wurtzite AlN (P63mc), Ca on Al's site next to Si on Al's site, charge 0, atom: N with 1 Si at 1.71 Å, 2 Al at 1.87 to 1.89 Å and 1 Ca at 2.23 Å, 1.7 Å from the defect | r2SCAN | ground-state Bader charge of N -2.31 e | Bader charge difference Δq of N (defective minus pristine crystal) 0.09 e
wurtzite GaN (P63mc), Hg on Ga's site, charge -1, atom: N with 3 Ga at 1.89 to 1.90 Å and 1 Hg at 2.23 Å, 2.2 Å from the defect | r2SCAN | ground-state Bader charge of N -1.53 e | Bader charge difference Δq of N (defective minus pristine crystal) 0.08 e
bare Ru(0001), N atom (bonded to 3 C and Al) of intact adsorbed AlH3(NMe3), coverage 0.99 per nm² | r2SCAN on r2SCAN+rVV10 geometries | Bader charge on N in the ground state -1.30 e
OH-terminated amorphous HfO2 (6.7 OH nm⁻²), N atom (in C7H11HfN; bonded to 2 C and Hf, and to Hf of the surface) of the adsorbed product of the step O-H* + O-Hf(C5H5)(NMe2)2* → (O)2Hf(C5H5)(NMe2)* + HNMe2 (earlier: HfCp(NMe2)3 binds at O-H and loses NMe2 as HNMe2), coverage 0.84 per nm² | r2SCAN on r2SCAN+rVV10 geometries (remark: one small patch, and a learned potential made the glass; the product may have lower forms) | Bader charge on N in the ground state -1.29 e | N Bader charge (core-hole state, incl. hole charge) -1.21 e | number of electrons gained by the adsorbate on core-hole formation from Bader analysis, which overestimates the charge transfer 0.23